monoclinic magnesium zinc oxide MgZnO2 (C2/m, #12), neutral magnesium vacancy, 48-atom cell, from the pure elements by r²SCAN (remark: doubtful) -> energy of formation 7.78 eV